Computed values

We ran transition-state theory on r²SCAN+rVV10 (no better than guessing on published processes) on the initial uptake of bis(cyclopentadienyl)dihydridomolybdenum with no inhibitor on bare Mo(110) as against amorphous TiO2 with 4.1 × 10¹⁴ OH/cm² (precursor supplied at 10 Pa) (remark: this method missed its lab check on sticking probabilities; first steps on ideal surfaces, not a film's selectivity; one patch of a glass that a learned potential made; the limits are for a further step that takes 1 s or no time; this approach missed its lab check on selectivity; uptake on Mo(110) may be too high) and found that its log10 uptake-rate ratio, Mo(110) over TiO2, at 150 °C (lower bound) is 0.0 and its upper limit of the common logarithm of the uptake rate on Mo(110) divided by that on TiO2, 150 °C is 5.5.